Simulation summary

Q: What does HISS give for a (0 1 0) slab of Ru₃Co₂Ni₂ (Cm, monoclinic) (film 5.1 angstroms in thickness) (remark: doubtful: the run may have ended in a false, metastable or unconverged electronic or spin state)?
A: The net spin moment is 1.8 μB/atom.

Q: What does PBEsol+U give for NdSc₃O₈ (Cm, monoclinic)?
A: The net spin moment is 0.2 μB/atom.